## NO2F (C2/c, #15)
r²SCAN+rVV10 results
enthalpy of formation: -0.53 eV/atom